* A-type lanthanum sesquioxide, Vac_La-N_O complex, charge +1, spin 1/2, on the O site with 4 La at a mean 2.39 Å, about C1 symmetry, nucleus: La with 7 O at 2.35 to 2.68 Å and 1 N at 3.24 Å, 3.24 Å from the atom with the most spin: HSE06 (remark: the isotropic part lacks core polarization) isotropic part of the ¹³⁹La hyperfine tensor -1.78 MHz, ¹³⁹La dipolar hyperfine term A_dip (A∥ = A_iso + 2A_dip) 1.12 MHz